CsF3Pu [C2/m, No. 12] was studied in r²SCAN shifted to the HSE06 gap, where its index of refraction at 589 nm along a principal axis tilted 15° from a equals 1.43, its index of refraction along b at a wavelength of 589 nm equals 1.33 and its refractive index at 589 nm at 42° to the c axis equals 1.76.